Al4Ga2SbAs5 (R3)
functional: DFT-PBEsol
theoretical band gap: 0.61 eV

Rb2 Te5 (#12)
functional: TPSSh
theoretical band gap: 0.88 eV

Li3 N1 (#221), +3% uniaxial strain along [001], other dimensions held
functional: r²SCAN0
theoretical band gap: 2.54 eV
expt.: unstrained Li3 N1 (P6/mmm): band gap 2.2 eV (300 K)

Ag1 Au1 Sn8 (#21)
functional: BEEF-vdW
theoretical band gap: 0.00 eV

Mo4 S5 Se3 (#8)
functional: rVV10
theoretical band gap: 0.76 eV

Ag2ScInBr6 (R3)
functional: DFT (LDA)
theoretical band gap: 1.80 eV

CuPN2 (I-42d), -0.8% biaxial strain in the (110) plane
functional: CAM-B3LYP
theoretical band gap: 6.56 eV

Ag3 K1 Se4 Zr1 (#215), -0.8% uniaxial strain along [110]
functional: DFT (LDA)
theoretical band gap: 0.99 eV

Ge2 Hf1 O8 Sn1 (#10)
functional: DFT-PBEsol
theoretical band gap: 1.37 eV

Cd1 Pb1 Se2 (#166), -1% uniaxial strain along [0001]
functional: hybrid DFT (HSE06)
theoretical band gap: 0.97 eV

cubic perovskite CaFeO3 (Pm-3m)
functional: PBEsol+SOC
theoretical band gap: 0.00 eV

Sc2CH2 (P-3m1), on the lattice of Sc2CF2
functional: DFT (LDA)
theoretical band gap: 0.00 eV

Mn1 Mo1 Nb1 W1 (#44)
functional: DFT-PBEsol
theoretical band gap: 0.00 eV

Al2 B2 In1 N5 (#44)
functional: hybrid DFT (HSE06)
theoretical band gap: 3.36 eV

Li1 Na1 Ra1 Se4 Sn1 (#82)
functional: DD-PBE0
theoretical band gap: 3.22 eV

MgCd2Zn4O7 (Cm), -0.5% biaxial strain in the (001) plane
functional: hybrid DFT (HSE06)
theoretical band gap: 2.27 eV